* SrLaCr2As4 (P21/m): DFT (PBE) ΔH_f -0.70 eV per atom